First-principles data

Formula  Space group  System  Functional  Cell volume per atom [Å³ per atom]
orthorhombic FePtPdNi  Pmmm  -3% (010) biaxial strain  SevenNet-l3i5 (machine-learned potential)  13.4